When Rb2RuO2Cl4 (I4/mmm) is calculated with r²SCAN+D3(BJ), the calculated band gap is 1.7 eV.
When InAg2Bi (Pmmn) is calculated with HSE06 hybrid DFT, the calculated band gap is 0.0 eV.
Experiment gives Si (diamond, Fd-3m) at ambient pressure a highest zone-centre phonon of 520.2 cm⁻¹ (single crystal, 298 K, Raman scattering). When silicon-III (at 1.5 GPa) is calculated with DFT (PBEsol) (remark: without LO-TO splitting), the maximum zone-center phonon frequency (no LO-TO splitting) is 468 cm^-1.
When Ga2Se2Te (R-3m) (on the lattice of Sb2Se2Te) is calculated with r²SCAN+rVV10 (remark: without LO-TO splitting), the maximum zone-center phonon frequency (no LO-TO splitting) is 191 cm^-1.
We ran PET-OMat-S (machine-learned potential) on CsK2Au3 (P4/mmm) and found that its second-order elastic constant C44 is 7.82 GPa, its Hill-averaged Poisson ratio is 0.259, its polycrystalline longitudinal sound velocity is 1.913 km/s, its transverse elastic wave velocity in the polycrystal is 1.091 km/s and its Debye temperature from elastic constants is 110.1 K.
We ran HSE03 on Y4CS2 (Cmmm) and found that its volume is 23 Å^3/atom.
We ran r²SCAN+D4 on In3Al3NP5 (P3m1) (+0.5% uniaxial strain along [1-100]) and found that its volume is 21 Å^3/atom.
We ran r²SCAN+rVV10 on Zr3S4Te2 (P-3m1) and found that its electronic DOS in a window of about ±0.2 eV centered on the Fermi energy is 0.208 states/eV per atom, its shear modulus (VRH average) is 21.20 GPa, its Young's modulus (Voigt–Reuss–Hill average) is 52.12 GPa, its second-order elastic constant C11 is 107.2 GPa, its second-order elastic constant C12 is 22.95 GPa and its second-order elastic constant C13 is 9.35 GPa.
We ran r2SCAN meta-GGA on Ga2SnTe (I-42d) and found that its volume is 30 Å^3/atom.
We ran DFT-LDA on ordered Ge0.25Si0.75 (P-6m2) (-3% biaxial strain in the (0001) plane, other dimensions held) and found that its strain energy is 28.59 meV atom⁻¹ and its half-trace of the in-plane stress tensor (compression negative) is -7.979 GPa.
When ilmenite-type MnNiO3 (R-3) (-2% biaxial strain in the (0001) plane) is calculated with r2SCAN meta-GGA (remark: without LO-TO splitting), the maximum zone-center phonon frequency (no LO-TO splitting) is 685 cm^-1.
When NaAl2BiO6 (R3) is calculated with DFT (PBEsol) (remark: doubtful), the average high-frequency dielectric constant is 5.237 and the n∞ (orientational average) is 2.288.
When Ti5Al2 (C2/m) (at 3 GPa) is calculated with HSE06 hybrid DFT, the softest optical mode frequency at q = 0 (negative if unstable) is 165.8 cm^-1.
We ran r2SCAN meta-GGA on SrRhSi (P4/nmm) (on the lattice of SrCoSi) and found that its average distance from each atom to its closest neighbor is 2.612 Å and its average distance from the Rh site to its 4 nearest neighbors is 2.334 Å.
We ran HSE06 hybrid DFT on AgCuIn (I4mm) (-4.5% biaxial strain in the (100) plane, other dimensions held) and found that its calculated band gap is 0.0 eV.
We ran r2SCAN meta-GGA on Lu4SnC2Sb (P-6m2) and found that its softest optical mode frequency at q = 0 (negative if unstable) is 41.75 cm^-1.
We ran rev-vdW-DF2 on Ru2Al3 (I4/mmm) and found that its volume is 14 Å^3/atom.
When Nb4CN3 (Cmm2) is calculated with HSE06 hybrid DFT, the calculated band gap is 0.0 eV.
When BaCa2Mg (Fm-3m) is calculated with HSE06 hybrid DFT, the volume is 40 Å^3/atom.
We ran DFT-LDA on NiCuZnAl (F-43m) (on the lattice of PdCuZnAl) and found that its magnetic moment per atom is 0.0 μ_B/atom.
When Cd4ZnS5 (I-4m2) is calculated with HSE06 hybrid DFT, the theoretical density is 4.615 g/cm3, the average distance from each atom to its closest neighbor is 2.495 Å, the lattice constant a is 4.083 Å, the c lattice constant is 29.16 Å and the average distance from the Zn site to its 4 nearest neighbors is 2.390 Å.
When BaCaOSe (P63mc) (on the lattice of BaCaOS) is calculated with HSE06 hybrid DFT, the calculated band gap is 4.1 eV.
We ran SG4 on AuPdIn (C2/m) and found that its volume is 17 Å^3/atom.
When FrCs3Br4 (Cmmm) (-2.25% biaxial strain in the (010) plane) is calculated with DFT (PBEsol) (remark: without LO-TO splitting), the maximum zone-center phonon frequency (no LO-TO splitting) is 91 cm^-1.
We ran DFT (PBEsol) on Hf5Pt3 (P-4m2) (+3% uniaxial strain along [001]) and found that its electronic DOS in a window of about ±0.2 eV centered on the Fermi energy is 0.722 states/eV per atom, its strain energy is 14.65 meV atom⁻¹ and its σ (uniaxial, tension positive) is 8.157 GPa.
When SnSi5 (I-4m2) is calculated with PET-OMAD-S (machine-learned potential), the softest optical mode frequency at q = 0 (negative if unstable) is 75.36 cm^-1, the directionally averaged lattice thermal conductivity κL at room temperature is 30.05 W/(m K), the κ_lat ⊥ c at room temperature is 35.49 W/(m K) and the average κL at room temperature (isotopically pure) is 32.04 W/(m K).
When δ-Pd2Al3 (P-3m1) (at 3 GPa) is calculated with optB88-vdW, the softest optical mode frequency at q = 0 (negative if unstable) is 135.6 cm^-1.
When PoSe2 (C2/m) is calculated with HSE06+D3 (remark: doubtful: the cell's symmetry or starting geometry may have kept it from a lower structure), the average distance from each atom to its closest neighbor is 2.551 Å and the average distance from the Po site to its 2 nearest neighbors is 2.883 Å.
When Pt3Cu2Ge (Cmmm) is calculated with r2SCAN meta-GGA, the softest optical mode frequency at q = 0 (negative if unstable) is 31.63 cm^-1.
We ran DFT (PBEsol) on Sn2ZrSe6 (R-3) and found that its electronic DOS in a window of about ±0.2 eV centered on the Fermi energy is 0.167 states/eV per atom.
We ran DFT (PBEsol) on MgIn2SnAs4 (I-42m) and found that its bulk modulus B0 is 53 GPa.
We ran r2SCAN meta-GGA on Sc2RhNi (P4/mmm) (on the lattice of Sc2RhPd) and found that its calculated band gap is 0.0 eV.